First-principles data

## reaction Rh(PF3)* → Rh* + PF3* on Al/Rh-terminated RhAl(110) precovered with 11.9 Al per nm², surface cell area 1.01 nm²
harmonic transition-state theory on rev-vdW-DF2 results
remark: this method missed its lab check on clean surfaces' barriers
log10 of the rate constant of the forward reaction in s⁻¹ at 200 °C: 6.2
log10 of the rate constant of the forward reaction in s⁻¹ at 300 °C: 7.5
log10 of the rate constant of the forward reaction in s⁻¹ at 400 °C: 8.4
common logarithm of the rate constant of the back reaction in s⁻¹ per site, at 300 °C and unit coverages: 11.6

## RuCl2(CO)3(a) → RuCl2(CO)2(a) + CO(a) on Al-terminated RuAl(100) with 5.6 adsorbed CH3 per nm², surface cell area 1.07 nm²
harmonic transition-state theory on r²SCAN+rVV10//rev-vdW-DF2 results
remark: the same calculation in rev-vdW-DF2 missed its lab check on clean surfaces' barriers; the layer rearranges into a higher form than its reference, and a lower one may exist; may be too fast, as any rise to the separated fragments isn't counted
log10 of the rate constant of the forward reaction in s⁻¹ at 200 °C: 2.6
log10 of the rate constant of the forward reaction in s⁻¹ at 300 °C: 4.6
log10 of the rate constant of the forward reaction in s⁻¹ at 400 °C: 6.0